DFT-PBEsol run on Ba3SiO5 (tribarium silicate) [I4/mcm], boron incorporated on the silicon sublattice, 1/8 substitution finished: net spin magnetization integrated over the cell = 1 μ_B, largest atomic spin magnetic moment = 0.082 μ_B
DFT-PBEsol run on C2CaCdO6 [R-3], silver incorporated on the calcium sublattice, 1/4 substitution finished: net spin magnetization integrated over the cell = 1 μ_B, largest atomic spin magnetic moment = 0.369 μ_B
DFT (LDA) run on SiC [P3m1], Cl substituting for C (site 2 of 5), 1 in 20 (remark: doubtful) finished: net spin magnetization integrated over the cell = 0.066 μ_B, largest atomic spin magnetic moment = 0.001 μ_B
DD-RSH-CAM run on TeI4 (tellurium tetraiodide) [P-1], selenium incorporated on the iodine sublattice (1-fold site), 1/24 substitution (remark: doubtful) finished: net spin magnetization integrated over the cell = 1 μ_B
mBJ run on zinc-blende indium arsenide, sodium incorporated on the indium sublattice, 1/16 substitution (remark: doubtful: the moment doesn't fit the electron count, so bands are partly filled on this k-mesh) finished: net spin magnetization integrated over the cell = 0.889 μ_B, largest atomic spin magnetic moment = 0.094 μ_B
DFT-r2SCAN run on AlO6Y3 [R-3], neutral interstitial lithium atom, periodic cell with 40 atoms (remark: doubtful) finished: net spin magnetization integrated over the cell = 0.407 μ_B, largest atomic spin magnetic moment = 0.014 μ_B
DFT-PBEsol run on Rb2ScInBr6 [R-3], neutral Rb vacancy, 30-atom cell finished: net spin magnetization integrated over the cell = 1 μ_B, largest atomic spin magnetic moment = 0.298 μ_B
DFT-PBEsol run on ilmenite cadmium metastannate [R-3], gadolinium incorporated on the cadmium sublattice, 1/8 substitution (remark: doubtful) finished: net spin magnetization integrated over the cell = 6.97 μ_B, largest atomic spin magnetic moment = 6.763 μ_B
PBEsol+U run on wolframite-type magnesium tungstate, copper incorporated on the magnesium sublattice, 25% Cu substitution finished: net spin magnetization integrated over the cell = 1 μ_B, largest atomic spin magnetic moment = 0.712 μ_B
r2SCAN+rVV10 run on CrOF3 (chromium oxide trifluoride) [P4_1], manganese incorporated on the chromium sublattice, 1/8 substitution finished: net spin magnetization integrated over the cell = 9 μ_B, largest atomic spin magnetic moment = 2.052 μ_B
DFT-r2SCAN run on Cu3NbS2Te2 [Cmm2], neutral niobium vacancy defect, periodic cell with 32 atoms (remark: doubtful: the moment doesn't fit the electron count, so bands are partly filled on this k-mesh) finished: net spin magnetization integrated over the cell = 1.148 μ_B, largest atomic spin magnetic moment = 0.164 μ_B
r2SCAN+D4 run on ordered CdSe0.75Te0.25 [P-4m2], bismuth incorporated on the selenium sublattice (site 2 of 2), 1/12 substitution (remark: doubtful) finished: net spin magnetization integrated over the cell = 0.333 μ_B, largest atomic spin magnetic moment = 0.114 μ_B
DFT-PBEsol run on MgAl2O4 (magnesium aluminate) [I4_1/amd], silver incorporated on the aluminum sublattice, 1/8 substitution (remark: doubtful: the moment doesn't fit the electron count, so bands are partly filled on this k-mesh) finished: net spin magnetization integrated over the cell = 1.503 μ_B, largest atomic spin magnetic moment = 0.530 μ_B
mBJ run on In2BP3 [I-4m2], Zn substituting for In, 1 in 10 (remark: doubtful: the moment doesn't fit the electron count, so bands are partly filled on this k-mesh) finished: net spin magnetization integrated over the cell = 0.852 μ_B, largest atomic spin magnetic moment = 0.061 μ_B
r2SCAN+D3(BJ) run on AlInTe4Zn [I-4], hafnium incorporated on the indium sublattice, 1/5 substitution finished: net spin magnetization integrated over the cell = 1 μ_B, largest atomic spin magnetic moment = 0.517 μ_B
DFT-r2SCAN run on Cs2IrF6 [Fm-3m], neutral Cs vacancy, 36-atom cell finished: net spin magnetization integrated over the cell = 5 μ_B, largest atomic spin magnetic moment = 0.717 μ_B